monoclinic K2CeAg2S4 (space group C2/m), ε_[001] = -3%, uniaxial by r²SCAN (remark: doubtful) => hole effective mass (harmonic mean over directions) 1.098 m0
TiCoBi (space group F-43m) by GGA-PBEsol => mean atomic volume 18 A^3/atom
monoclinic NbSn2PtTe8 (space group P2/m) by r2SCAN+D3(BJ) => mean atomic volume 30 A^3/atom
orthorhombic V2AlB2 (space group Cmmm), cell parameters taken from Mn2AlB2 by GGA-PBEsol => density of states within about 0.2 eV of the Fermi energy 0.871 states/eV per atom, spin polarization near the Fermi level -0.17 %, highest spin moment of any atom 0.179 Bohr magnetons